Calculated properties

Calculations on neutral Vac_O in trigonal ZrGe2O6 [P-31m, #162] with r2SCAN meta-GGA yield a vacancy-induced change in total magnetic moment of 0.00 μ_B. Calculations on neutral Vac_Ga in tetragonal Ga2GeSe [I-42d, #122] with r2SCAN+rVV10 yield a vacancy-induced change in total magnetic moment of 0.00 μ_B. With r2SCAN+U, we obtain for a neutral O vacancy in Pb4Ti3TeO13 [R3m] a vacancy-induced change in total magnetic moment of 0.00 μ_B. Calculations on neutral Vac_Ba in orthorhombic Ba3Ag4Cd4 [Immm, #71] with r2SCAN meta-GGA yield a vacancy-induced change in total magnetic moment of 0.00 μ_B. With r2SCAN+U, we obtain for a neutral O vacancy in LiScCr2O8 [C2/m] a vacancy-induced change in total magnetic moment of 2 μ_B. With r2SCAN meta-GGA, we obtain for neutral Vac_Cd in tetragonal Cd5OS4 [I-4, #82] a vacancy-induced change in total magnetic moment of 0.00 μ_B. With r2SCAN meta-GGA, we obtain for neutral Vac_Nb in orthorhombic sodium triniobate [Ibam, #72] a vacancy-induced change in total magnetic moment of 1 μ_B. With r2SCAN meta-GGA, we obtain for a neutral Tl vacancy in Ho5Tl3 [I4/mcm] (remark: 4f moments left out) a vacancy-induced change in total magnetic moment of 0.00 μ_B. Calculations on neutral Vac_In in Heusler DyAg2In with r2SCAN meta-GGA (remark: 4f moments left out) yield a vacancy-induced change in total magnetic moment of 0.00 μ_B. With r2SCAN+U, we obtain for neutral Vac_O in ilmenite-type manganese metastannate [R-3, #148] a vacancy-induced change in total magnetic moment of 0.00 μ_B. Calculations on neutral Va_V in wakefieldite (yttrium orthovanadate) with r2SCAN meta-GGA yield a vacancy-induced change in total magnetic moment of 1 μ_B. With r2SCAN meta-GGA, we obtain for neutral Vac_N in rhombohedral Sc4HfN4 [R-3m, #166] a vacancy-induced change in total magnetic moment of 0.00 μ_B. With r2SCAN meta-GGA, we obtain for a neutral Zr vacancy in ZrSn2O6 [P-31m] a vacancy-induced change in total magnetic moment of 0.00 μ_B. With r2SCAN meta-GGA, we obtain for neutral Vac_S in orthorhombic Tm7IrS5 [Cmc2_1, #36] (remark: 4f moments left out) a vacancy-induced change in total magnetic moment of 0.00 μ_B. With HSE06 hybrid DFT, we obtain for neutral Vac_O in monoclinic ZrSnO4 [P2/c, #13] a vacancy-induced change in total magnetic moment of 0.00 μ_B. With r2SCAN+rVV10, we obtain for a neutral Ag vacancy in AgIn3Sb2Te2 [P-4m2] a vacancy-induced change in total magnetic moment of 0.00 μ_B.